Formula	Method	Slope of the stacking-fault energy [mJ/m² per at.%]	Stacking-fault energy of the pure metal [mJ/m²]	Volume added per dissolved atom [Å³]
Rh in Cu	r2SCAN meta-GGA	2.220	51.074	2.984
bismuth in gold	r2SCAN meta-GGA	-7.148	32.428	11.326